{"formula": "monoclinic LiCdInSe3", "sg": "No. 8", "xc": "r²SCAN+rVV10", "net spin moment [μB per atom]": 0.00}
{"formula": "orthorhombic Hf2TiCo2Si3", "sg": "No. 63", "xc": "r²SCAN", "remark": "the magnetic order is undecided", "net spin moment [μB per atom]": 0.00}
{"formula": "monoclinic Fe3CoGa", "sg": "No. 8", "xc": "r²SCAN", "net spin moment [μB per atom]": 1.91}
{"formula": "CuInSnS4", "sg": "Imma", "xc": "r²SCAN", "net spin moment [μB per atom]": 0.00}